r2SCAN + harmonic transition-state theory gives an O vacancy near the interface of nitrided SiO2 on the polar faces of 4H-SiC (5.6 Å into the amorphous SiO2 from interface 1, the Si face, (0001), of 4H-SiC against nitrided SiO2, total charge 0, reaction: Si-Si + HF → Si-F + H-Si) (remark: one path at one site in one model; may include a change elsewhere in the stack; more than one step, with one saddle converged; only H's modes are counted; no tunnelling; not checked against measurements) a kinetic isotope effect on the forward rate, hydrogen over deuterium (at 125 °C) of 4.1, a kinetic isotope effect on the forward rate, hydrogen over deuterium (at 400 °C) of 2.5, a kinetic isotope effect on the reverse rate, hydrogen over deuterium (at 125 °C) of 2.6 and a kinetic isotope effect on the reverse rate, hydrogen over deuterium (at 400 °C) of 1.9. r²SCAN gives oxygen-site nitrogen (N_O) in cubic Sc2O3 (defect charge +4, C1 point symmetry) a mean distance from N to 2 O neighbours (for the defect's N) of 1.363 Å and a net spin moment of 1 μB.